Simulation summary

Formula  Symmetry  System  Method  Computed band gap Eg [eV]
InGa3P3As  R3m  -  HSE06  1.2
trigonal IrSF  P3m1, No. 156  at 6 GPa  DD-PBE0  1.8
monoclinic ordered In0.5Al1.5O3  Cm, No. 8  -  PBEsol  3.2
orthorhombic SnPbSi2O8  Cmmm, No. 65  on the lattice of SnGeSi2O8  r2SCAN  3.0
tetragonal Hg3Zn4Se7  I-4m2, No. 119  -  LDA  0.0
tetragonal Y2SnN2  I4/mmm, No. 139  -  HSE06  0.0
orthorhombic Y2Ru2Zn  Immm, No. 71  -  HSEsol  0.0
monoclinic ordered Cd0.5Mg0.5Se0.25S0.75  C2, No. 5  -  HISS  3.5